1. niobium carbide (NbC) (space group Immm, No. 71): LDA (remark: doubtful: it includes the strain energy of another functional's geometry) formation enthalpy -0.6 eV/atom [measured: NbC (cubic, Fm-3m): formation enthalpy = -138.1 kJ/mol (298 K)]
2. Ru-Rh-Al compound Ru2RhAl (space group P4/mmm, No. 123): PET-OMat-S (machine-learned potential) (remark: without LO-TO splitting) top zone-centre optical mode 298 cm⁻¹
3. lead tin selenide (Pb3SnSe4) (space group R-3m, No. 166): HSE06 formation enthalpy -0.6 eV/atom
4. GaAl4AsSb4 (space group Imm2): PET-OMAD-S+D3(BJ) (machine-learned potential) formation enthalpy -0.1 eV/atom
5. lead silicide (PbSi5) (space group Fmm2, No. 42), uniaxial strain ∥ [100]: -3%: r²SCAN longest center-to-vertex distance in the Si coordination polyhedron 2.616 angstrom, average lateral strain 0.895 %
6. Hf3ScBi2 (space group P-4m2): HSE06 average DOS within approximately ±0.2 eV of the Fermi level 0.545 states/eV per atom
7. ordered Cd0.2Hg0.8Se (space group I-4, No. 82): PET-MAD-S 1.6+D3(BJ) (machine-learned potential) formation enthalpy -0.3 eV/atom
8. Al3N2As (space group I-4m2, No. 119), +1.5% equibiaxial strain in (001), other strain components zero: r²SCAN average nearest-neighbour interatomic distance 2.042 angstrom, smallest first-neighbour distance of arsenic 2.358 angstrom, longest center-to-vertex distance in the As coordination polyhedron 2.358 angstrom
9. CV2 (space group P-3m1, No. 164), under biaxial strain of -1% in the (11-20) plane: HSE06 (remark: doubtful: the average over energy may be far from the value at the Fermi level itself, and can even change the other way) average DOS within approximately ±0.2 eV of the Fermi level 0.295 states/eV per atom
10. La-Cu compound La3Cu (space group Pnma, No. 62), under biaxial strain of +0.75% in the (001) plane: r²SCAN longest center-to-vertex distance in the Cu coordination polyhedron 3.071 angstrom, out-of-plane strain normal to (001) -0.662 %
11. hafnium indium fluoride (HfIn2F8) (space group C2/m, No. 12): PBEsol harmonic mean of the directional hole effective masses 1.370 m_0, GH 11.48 GPa, aggregate Young's modulus Y (VRH) 30.88 GPa, isotropic Poisson ratio (VRH) 0.345, polycrystalline P-wave velocity 3.173 km s⁻¹
12. wolframite-type InVO4 (space group P2/c, No. 13), under biaxial strain of -1% in the (100) plane: mBJ theoretical Eg^dir 2.515 eV